{"compound": "tetragonal CaCoNiGe2(100) surface", "space_group": "I-4m2", "system": "4.0 Å thick film", "method": "optB88-vdW", "mean density of states in a window of roughly ±0.2 eV centred on EF [states/eV per atom]": 0.702, "highest spin moment of any atom [μ_B]": 0.001}
{"compound": "hexagonal Ta2Fe3Ga(10-10) surface", "space_group": "P63/mmc", "system": "4.2 Å thick film", "method": "r²SCAN", "mean density of states in a window of roughly ±0.2 eV centred on EF [states/eV per atom]": 0.675, "spin polarisation of the electronic states near the Fermi level [%]": 4.15, "highest spin moment of any atom [μ_B]": 3.038}
{"compound": "tetragonal La5YAg4(101) surface", "space_group": "P4/mmm", "system": "11.0 Å thick film", "method": "HSE06", "mean density of states in a window of roughly ±0.2 eV centred on EF [states/eV per atom]": 0.814}
{"compound": "orthorhombic Ge2Te2S(100) surface", "space_group": "Cmc21", "system": "3.8 Å thick film", "method": "r²SCAN", "mean density of states in a window of roughly ±0.2 eV centred on EF [states/eV per atom]": 0.371}
{"compound": "tetragonal Pd8Te(100) surface", "space_group": "I4/mmm", "system": "8.3 Å thick film", "method": "HISS", "mean density of states in a window of roughly ±0.2 eV centred on EF [states/eV per atom]": 0.492}
{"compound": "Mn5Co", "space_group": "Cmmm", "system": "(100) surface, 7.0 Å film", "method": "SOGGA", "remark": "doubtful", "mean density of states in a window of roughly ±0.2 eV centred on EF [states/eV per atom]": 1.367, "spin polarisation of the electronic states near the Fermi level [%]": -12.82, "highest spin moment of any atom [μ_B]": 3.167}
{"compound": "HfTa2Ge2", "space_group": "P4/mbm", "method": "vdW-DF3-opt1", "mean density of states in a window of roughly ±0.2 eV centred on EF [states/eV per atom]": 0.263}
{"compound": "orthorhombic BaAg(010) surface", "space_group": "Pnma", "system": "9.7 Å thick film", "method": "r²SCAN", "mean density of states in a window of roughly ±0.2 eV centred on EF [states/eV per atom]": 0.670}
{"compound": "monoclinic WReS3Se", "space_group": "Cm", "system": "2D slab, layer count 2", "method": "rVV10", "mean density of states in a window of roughly ±0.2 eV centred on EF [states/eV per atom]": 0.500}
{"compound": "hexagonal HfPdIn", "space_group": "P-62m", "method": "HISS", "mean density of states in a window of roughly ±0.2 eV centred on EF [states/eV per atom]": 0.281}
{"compound": "Ta2Ru", "space_group": "P4/mmm", "system": "(110) surface, 9.0 Å film", "method": "HISS+SOC", "mean density of states in a window of roughly ±0.2 eV centred on EF [states/eV per atom]": 0.602}
{"compound": "tetragonal NbSn2(100) surface", "space_group": "I4/mcm", "system": "10.3 Å thick film", "method": "r2SCAN+rVV10", "mean density of states in a window of roughly ±0.2 eV centred on EF [states/eV per atom]": 0.872}
{"compound": "cubic PdSbF6", "space_group": "Fm-3m", "method": "r2SCAN+SOC", "mean density of states in a window of roughly ±0.2 eV centred on EF [states/eV per atom]": 0.765}
{"compound": "HfAuIn", "space_group": "P-6m2", "method": "HSE06", "mean density of states in a window of roughly ±0.2 eV centred on EF [states/eV per atom]": 0.407, "Fermi velocity averaged over the Fermi surface [10⁵ m/s]": 6.254}
{"compound": "orthorhombic Ba3In2Ge2(100) surface", "space_group": "Immm", "system": "4.5 Å thick film", "method": "PBEsol", "remark": "doubtful", "mean density of states in a window of roughly ±0.2 eV centred on EF [states/eV per atom]": 0.949}
{"compound": "monoclinic NbMo4SSe9", "space_group": "Cm", "system": "2D slab, layer count 2", "method": "HSE06+D3(BJ)", "mean density of states in a window of roughly ±0.2 eV centred on EF [states/eV per atom]": 0.277}